Compound  Space group  System  Functional  Remark  Radial distance R of the 3 nearest N atoms from Sb [Å]  Sb–N stretching force constant for the 3 nearest N neighbors [eV/Å²]  d(Sb–N) for the 4th nearest N atom [Å]  Sb–N stretching force constant for the 4th nearest N atom [eV/Å²]
β-Si3N4  P63/m  Sb on Si's site, charge +1  HSE06  its small supercell probably lowers the symmetry  1.92  22.6  1.93  21.2
wurtzite AlN  -  Sb_Al center, neutral  HSE06  -  2.06  12.7  2.67  0.6